Calculated properties

DFT-PBEsol predicts that RaBa3Te4 [Pm-3m] has a longitudinal sound speed in the polycrystalline material of 3.132 km/s, a polycrystalline shear wave velocity of 1.763 km/s and a θD from elastic constants of 166.9 K.

PET-OMAD-S+D3(BJ) (machine-learned potential) predicts that ordered Sn0.5Si2.5N4 [F-43m] has a longitudinal sound speed in the polycrystalline material of 10.34 km/s, a polycrystalline shear wave velocity of 6.151 km/s and a θD from elastic constants of 976.8 K.

DFT-PBEsol predicts that BiSnIn2Cu4 [Pmm2] has a longitudinal sound speed in the polycrystalline material of 3.881 km/s, a polycrystalline shear wave velocity of 1.997 km/s and a θD from elastic constants of 250.7 K.

PET-MAD-S 1.6 (machine-learned potential) gives InTa4Se4S4 [F-43m] a longitudinal sound speed in the polycrystalline material of 3.484 km/s, a polycrystalline shear wave velocity of 1.597 km/s and a θD from elastic constants of 190.2 K.

DFT-PBEsol gives Mg4Rh8AlSi3 [Pm-3m] a longitudinal sound speed in the polycrystalline material of 6.329 km/s, a polycrystalline shear wave velocity of 3.486 km/s and a θD from elastic constants of 489.2 K.

PET-MAD-S 1.6 (machine-learned potential) gives Pd12W [Im-3] a longitudinal sound speed in the polycrystalline material of 4.551 km/s, a polycrystalline shear wave velocity of 2.229 km/s and a θD from elastic constants of 298.2 K.

DFT-PBEsol predicts that Ta2Ni3PdAu2 [C222] has a longitudinal sound speed in the polycrystalline material of 4.606 km/s, a polycrystalline shear wave velocity of 2.133 km/s and a θD from elastic constants of 295.9 K.

PET-OMAD-S (machine-learned potential) gives In2GaAl2BAs6 [Cm] a longitudinal sound speed in the polycrystalline material of 4.765 km/s, a polycrystalline shear wave velocity of 2.644 km/s and a θD from elastic constants of 309.8 K.

DFT-PBEsol predicts that ordered LaAl0.75Ga0.25 [C2/m] has a longitudinal sound speed in the polycrystalline material of 4.205 km/s, a polycrystalline shear wave velocity of 2.436 km/s and a θD from elastic constants of 274.8 K.

DFT-PBEsol predicts that Pt4Ru4Mo4WTa3 [Immm] has a longitudinal sound speed in the polycrystalline material of 5.596 km/s, a polycrystalline shear wave velocity of 3.081 km/s and a θD from elastic constants of 414.7 K.

DFT-PBEsol predicts that MnCuSrSe3 [Cmcm] has a longitudinal sound speed in the polycrystalline material of 3.893 km/s, a polycrystalline shear wave velocity of 2.003 km/s and a θD from elastic constants of 243.7 K.

DFT-r2SCAN predicts that InCo2Y2 [C2/c] has a longitudinal sound speed in the polycrystalline material of 3.810 km/s, a polycrystalline shear wave velocity of 2.116 km/s and a θD from elastic constants of 257.0 K.

GFN1-xTB (tight binding) predicts that Sn4Ge10SiC [P1] has a longitudinal sound speed in the polycrystalline material of 3.891 km/s, a polycrystalline shear wave velocity of 2.162 km/s and a θD from elastic constants of 249.6 K.

PET-OMAD-S (machine-learned potential) predicts that In5AlAsP3Sb2 [Pm] has a longitudinal sound speed in the polycrystalline material of 4.178 km/s, a polycrystalline shear wave velocity of 2.213 km/s and a θD from elastic constants of 243.0 K.

DFT-PBEsol predicts that ordered Hf1.5Zr0.5Au2In [Amm2] has a longitudinal sound speed in the polycrystalline material of 4.065 km/s, a polycrystalline shear wave velocity of 2.131 km/s and a θD from elastic constants of 263.3 K.

DFT-PBEsol gives IrZrScMg [F-43m] a longitudinal sound speed in the polycrystalline material of 4.849 km/s, a polycrystalline shear wave velocity of 2.416 km/s and a θD from elastic constants of 306.0 K.

DFT-PBEsol predicts that Hf5Zr3N4 [Cm] has a longitudinal sound speed in the polycrystalline material of 4.999 km/s, a polycrystalline shear wave velocity of 2.619 km/s and a θD from elastic constants of 349.8 K.

DFT-PBEsol predicts that Cr2Sr3O8 [C2] has a longitudinal sound speed in the polycrystalline material of 5.482 km/s, a polycrystalline shear wave velocity of 2.841 km/s and a θD from elastic constants of 397.1 K.

DFT-HSE06 predicts that In3AlMo2Sc [Fmm2] has a longitudinal sound speed in the polycrystalline material of 5.338 km/s, a polycrystalline shear wave velocity of 2.954 km/s and a θD from elastic constants of 367.1 K.

MACE-MPA-0 (machine-learned potential) gives TiW2Mn [F-43m] a longitudinal sound speed in the polycrystalline material of 5.471 km/s, a polycrystalline shear wave velocity of 2.787 km/s and a θD from elastic constants of 377.1 K.

DFT-PBEsol predicts that Sc3Y3P2As3Sb [Cm] has a longitudinal sound speed in the polycrystalline material of 5.509 km/s, a polycrystalline shear wave velocity of 3.197 km/s and a θD from elastic constants of 376.9 K.

DFT-PBEsol predicts that ordered Mg0.25Hg0.25Zn0.25Cd0.25S [Cm] has a longitudinal sound speed in the polycrystalline material of 4.330 km/s, a polycrystalline shear wave velocity of 2.046 km/s and a θD from elastic constants of 241.6 K.

SevenNet-0 (machine-learned potential) predicts that SnGe4CSi2 [P1] has a longitudinal sound speed in the polycrystalline material of 4.443 km/s, a polycrystalline shear wave velocity of 2.094 km/s and a θD from elastic constants of 257.2 K.

DFT-PBEsol predicts that Ca4ZnCdN4 [Cmmm] has a longitudinal sound speed in the polycrystalline material of 6.045 km/s, a polycrystalline shear wave velocity of 3.401 km/s and a θD from elastic constants of 444.6 K.